Calculations on a single titanium adatom at an A-type step, with its square microfacet, on Cu(111) with r²SCAN+rVV10 (remark: the adatom is metastable, as it's lower once it enters or rearranges the surface) yield a distance to the nearest Cu atom at the step's foot of 2.50 Å, a Bader charge at the step's foot of 1.10 e and an absolute Hirshfeld spin moment at the foot of the step of 1.63 μB.